First-principles data

HfZrO4 (Pc), Co on Hf's site, polar orthorhombic phase, Hf and Zr in alternate (001) planes, charge -1, spin 2, about C1 symmetry, nucleus: Co with 6 O at 1.86 to 2.22 Å, part of the defect and with the most spin by DD-PBE0 on HSE06 geometries (remark: transition-metal guests' couplings missed their lab check; the orbital term is left out, and may be large) => one-third of the trace of the ⁵⁹Co hyperfine tensor -155 MHz, axial hyperfine interaction constant b for Co-59 (A∥ = a + 2b) 46.2 MHz